Calculated properties

Task: estimate the r²SCAN on HSE06 geometries result for S on O's site in monoclinic HfO2 in P21/c (charge -1, spin 1/2, on the O site with 3 Hf at a mean 2.08 Å, about C1 symmetry, nucleus: Hf with 7 O at 2.05 to 2.24 Å, 3.31 Å from the atom with the most spin) (remark: hardly checked against measurements for such a metal; the orbital term is left out, and may be large; the isotropic part lacks core polarization).
Answer: isotropic hyperfine coupling constant of ¹⁷⁷Hf 4.67 MHz and ¹⁷⁷Hf anisotropic hyperfine parameter b (A∥ = a + 2b) -0.56 MHz